Computed values

| formula | symmetry | case | functional | result |
|---|---|---|---|---|
| Bi1 Li2 Nb1 Se6 | No. 148 | P = 6 GPa | DFT (PBEsol) | cell volume per atom 19.9 A^3/atom |
| GaAlAs2 | Pmc21 | - | HSE06@PBE | theoretical minimum vertical band gap 1.753 eV |